{"formula": "InI", "sg": "Cmcm, No. 63", "case": "[010] axis strained uniaxially by -0.8%", "xc": "HSE06@PBE", "calculated smallest direct gap [eV]": 1.740}
{"formula": "B4P2AsSb", "sg": "R3m, No. 160", "xc": "PBE+D4", "calculated smallest direct gap [eV]": 1.805}
{"formula": "YBiGa2O6", "sg": "R3", "xc": "PW91", "calculated smallest direct gap [eV]": 3.165}
{"formula": "ordered Mg0.125Zn0.875O", "sg": "Pm, No. 6", "case": "[001] axis strained uniaxially by -0.5%", "xc": "PBEsol", "calculated smallest direct gap [eV]": 0.875}
{"formula": "ordered PbZr0.5Ti0.5O3", "sg": "Imm2, No. 44", "case": "shear strain of +1.5% between the [001] and [010] directions", "xc": "HSE03", "calculated smallest direct gap [eV]": 3.984}
{"formula": "Na2SeO4", "sg": "Fddd, No. 70", "xc": "PBEsol", "calculated smallest direct gap [eV]": 3.364}
{"formula": "InAu7O4", "sg": "C2/m, No. 12", "xc": "r2SCAN", "calculated smallest direct gap [eV]": 0.884}
{"formula": "Ti4PdPt3Sn4", "sg": "P-43m, No. 215", "xc": "LDA", "calculated smallest direct gap [eV]": 0.746}